Calculated properties

DFT-PBEsol run on bulk diffusion of Cu in Ru (remark: the same calculation in r2SCAN missed its lab check) finished: energy of the substitutional Cu above the most stable state of Cu there = 0.00 eV, energy of the pair of substitutional Cu and a vacancy on Ru sites above the most stable state of Cu there = 2.83 eV